Computed values

[PBEsol+DMFT] (001) Ni3P surface [Cmcm], film 6.6 angstroms in thickness: theoretical band gap = 0.00 eV [experimental value: bulk Ni3P (I-4): band gap = 0 eV (a metal, no gap)]
[DFT (PBEsol)] CuGaSn3O8 [Cm], neutral O vacancy (site 4 of 6), 26-atom cell, from the pure elements: formation enthalpy = 3.81 eV
[DFT-LDA] AgC4N3 [Ima2], arsenic incorporated on the carbon sublattice (As_C) (site 3 of 3), site fraction 1/32: net spin magnetic moment per cell = 1 μB, maximum spin magnetic moment on a single atom = 0.434 μB
[HSE06 hybrid DFT] Cd3S2Te3Zn2 [Cm], neutral sulfur vacancy (V_S) (next to 3 Cd and 1 Zn), 30-atom host supercell, chemical potentials taken from the elemental phases (remark: doubtful: it includes the strain energy of another functional's geometry): formation enthalpy = 3.31 eV
[r2SCAN meta-GGA] (010) BeSe2Zn surface [Pmc21], film 13.2 angstroms in thickness: VBM depth below vacuum = 5.91 eV
[HSE06+D3] BrHIY [R3m], 2D form, 1L: theoretical smallest direct gap = 4.460 eV
[DFT (PBEsol)] RhPt2Zn [R-3m], (11-20) surface, 9.6 Å film: density of states within about 0.2 eV of the Fermi energy = 1.311 states/eV per atom, maximum spin magnetic moment on a single atom = 0.000 μB
[HSE06 hybrid DFT] AgInMnTe3 [P1], neutral silver-on-manganese antisite (Ag_Mn), calculated in a cell of 36 atoms: theoretical widest DOS gap near the Fermi level EF = 1.030 eV, theoretical gap between the highest occupied and lowest unoccupied levels = 0.000 eV, net spin magnetic moment per cell = 4.027 μB, maximum spin magnetic moment on a single atom = 4.473 μB
[DFT (PBEsol)] Cd2HgMg3Te6 [P3m1], neutral cadmium-on-magnesium antisite (Cd_Mg) (site 3 of 3), 48-atom host supercell, chemical potentials taken from the elemental phases: formation enthalpy = 0.89 eV
[mBEEF] (110) CGeSi surface [I41md], film 3.6 angstroms in thickness: density of states within about 0.4 eV of the Fermi energy = 0.387 states/eV per atom
[r2SCAN meta-GGA] In2Ir5Sn5 [I4mm], zinc incorporated on the indium sublattice (Zn_In), site fraction 1/6 (remark: doubtful: the average over energy may be far from the value at the Fermi level itself, and can even change the other way): density of states within about 0.4 eV of the Fermi energy = 0.379 states/eV per atom
[PET-MAD-S 1.6 (machine-learned potential)] Sr2PtZn [Amm2], (010) surface, 8.9 Å film: E_surf = 0.69 J m-2
[DFT (PBEsol)] IrLi8O6 [R-3], phosphorus incorporated on the oxygen sublattice (P_O), 8.33% P substitution: density of states within about 0.4 eV of the Fermi energy = 0.294 states/eV per atom, spin polarization P close to the Fermi level = 13.71 %, net spin magnetic moment per cell = 0.995 μB, maximum spin magnetic moment on a single atom = 0.340 μB
[HSE06 hybrid DFT] (010) CuLa2Mg4Pt surface [Amm2], film 6.5 angstroms in thickness: theoretical band gap = 0.00 eV
[DFT (PBEsol)] Li3O4Ta [I-43m]: ΔEf = -2.55 eV atom⁻¹
[DFT-LDA] Pd2Ti [I4/mmm]: density of states within about 0.4 eV of the Fermi energy = 0.633 states/eV per atom
[r2SCAN meta-GGA] BaPd2Sb2 [P4/nmm]: theoretical band gap = 0.00 eV
[GAM] AgLa2Y [C2/m], neutral interstitial silver (Ag_i), calculated in a cell of 32 atoms: density of states within about 0.4 eV of the Fermi energy = 1.439 states/eV per atom
[r2SCAN meta-GGA] (010) CaCu2Mg2 surface [Cmc21], film 9.0 angstroms in thickness: electron work function = 3.32 eV
[DFT (PBEsol)] Al5Ga3N4P4 [Pm], neutral nitrogen vacancy (V_N) (next to 2 Al and 2 Ga), 32-atom host supercell, chemical potentials taken from the elemental phases: formation enthalpy = 2.88 eV
[r2SCAN meta-GGA] IrSn4 [C2/m], neutral tin vacancy (V_Sn), Ir-rich limit, 30-atom supercell: formation enthalpy = 0.92 eV
[optB88-vdW] LaPS [Pnma], germanium incorporated on the phosphorus sublattice (Ge_P), site fraction 1/8 (remark: doubtful): net spin magnetic moment per cell = 0.433 μB, maximum spin magnetic moment on a single atom = 0.082 μB
[HSE06 hybrid DFT] Ag6Cd2HgS6Se6Sn3 [P1]: theoretical band gap = 0.87 eV
[HSE06 hybrid DFT] MoNb3NiTi [I4/mmm]: theoretical band gap = 0.00 eV
[HSE06 hybrid DFT] Zr2AlC [R-3m], (11-20) surface, 6.6 Å film: electron work function = 3.03 eV
[MS1] MnAl [I41/amd], (101) surface, 13.2 Å film: density of states within about 0.2 eV of the Fermi energy = 0.467 states/eV per atom, spin polarization P close to the Fermi level = -16.64 %, maximum spin magnetic moment on a single atom = 3.777 μB
[HSE06 hybrid DFT] La2O9W2 [P-1], bismuth incorporated on the tungsten sublattice (Bi_W) (5-fold site), site fraction 1/4: lattice parameter along the a axis = 7.077 Å, unit-cell edge length b = 7.534 Å, lattice constant c = 7.283 Å, mean distance between the dopant and its 5 nearest neighbours = 2.047 Å, atomic volume change ΔΩ/Ω0 = 2.242 %
[r2SCAN meta-GGA] MgWPt2 [P4/mmm], neutral Pt vacancy, 32-atom cell, from the pure elements: formation enthalpy = 2.89 eV
[WC] CoHf3Sb2Zr3 [P-62m] (remark: doubtful: it includes the strain energy of another functional's geometry): ΔEf = -0.59 eV atom⁻¹
[r2SCAN meta-GGA] BW [C2/c], bromine incorporated on the boron sublattice (Br_B), site fraction 1/14: lattice parameter along the a axis = 3.203 Å, unit-cell edge length b = 8.666 Å, lattice constant c = 3.160 Å, mean distance between the dopant and its 2 nearest neighbours = 2.398 Å, atomic volume change ΔΩ/Ω0 = 6.016 %
[optB88-vdW] CuNbPd6 [P4/mmm], neutral copper-on-palladium antisite (Cu_Pd) (next to 4 Cu and 8 Pd), 32-atom host supercell, chemical potentials taken from the elemental phases (remark: doubtful: it includes the strain energy of another functional's geometry): formation enthalpy = -0.09 eV
[DFT (PBEsol)] OsTa [C2/c]: density of states within about 0.4 eV of the Fermi energy = 0.638 states/eV per atom